Simulation summary

[LC-ωPBE-D3(BJ)/SMD//B3LYP-D4] Si(NH2)(OH)2-NH2 + H3O⁺ acid hydrolysis reaction in water (Si–N cleavage, silicon nitride cluster model), extra explicit waters: 3, etchant: 1 M, mechanism: associative (remark: this method missed its lab check): product-complex free energy at 25 °C, referenced to the free reactants = -94.0 kJ mol⁻¹
[ωB97M-V/C-PCM//B3LYP-D4] cleavage of the Si–O bond by aqueous NH2O⁻ in the Si(OSiH3)F2-OSiH3 cluster model of SiO2, extra explicit waters: 3, etchant: 1 M, mechanism: associative (remark: this method missed its lab check): product-complex free energy at 25 °C, referenced to the free reactants = -38.7 kJ mol⁻¹
[LC-ωPBE-D3(BJ)/SMD//B3LYP-D4] wet-etch step in which aqueous F⁻ breaks the Si-Sn bond of the SiGeSn cluster model SiF3-SnH3, extra explicit waters: 3, etchant: 1 M, mechanism: associative (remark: this method missed its lab check): product-complex free energy at 25 °C, referenced to the free reactants = -102.5 kJ mol⁻¹